| Compound | Symmetry | Theory | Remark | Result |
|---|---|---|---|---|
| WCu₇ | Fm3̄m | GFN1-xTB (tight binding) | - | B0 87 GPa |
| WTa₅Al₂ | P4̄m2 | PET-OMat-S (machine-learned potential) | without LO-TO splitting | ω_max(Γ) 304 cm-1 |